r2SCAN meta-GGA run on Be₂F₈K₂Pb in R3̄m finished: calculated density = 4.39 g/cm^3, signed distance to the hull of all other phases (positive above) = -11 meV per atom, cohesive energy per atom = 4.69 eV atom⁻¹ [measured: density 4.29 g/cm³ (palmierite type, X-ray diffraction)]
r2SCAN+rVV10 run on ZnMoO4 in P2/c finished: calculated density = 5.79 g/cm^3, signed distance to the hull of all other phases (positive above) = -60 meV per atom, cohesive energy per atom = 5.21 eV atom⁻¹ [measured: ZnMoO4 (P-1): density 4.34 g/cm³]
r2SCAN meta-GGA run on C₂Nb₃S₂ in R3̄m finished: calculated density = 5.76 g/cm^3, cohesive energy per atom = 6.66 eV atom⁻¹, DOS at the Fermi level = 0.466 per eV per atom
r2SCAN meta-GGA run on Zr2Hg in I4/mmm finished: calculated density = 9.46 g/cm^3, signed distance to the hull of all other phases (positive above) = 30 meV per atom, cohesive energy per atom = 4.14 eV atom⁻¹, DOS at the Fermi level = 0.97 per eV per atom